First-principles data

Q: What does r2SCAN give for δ-Pd₂Al₃?
A: The density of states within about 0.4 eV of the Fermi energy is 0.228 states/eV per atom.

Task: estimate the rVV10 result for neutral Se on the Te site in ZrPtSe₂Te₂ (P3̄m1) (24-atom cell).
Answer: density of states within about 0.4 eV of the Fermi energy 0.358 states/eV per atom

Q: What does r2SCAN give for a neutral Rh vacancy (site 1 of 2) in Sc4FeRh3 (I4/mmm) (32-atom cell)?
A: The density of states within about 0.4 eV of the Fermi energy is 0.486 states/eV per atom.

Q: What does SOGGA give for a neutral Bi vacancy in Ti4CuBi2 (C2/c) (28-atom cell)?
A: The density of states within about 0.4 eV of the Fermi energy is 1.384 states/eV per atom.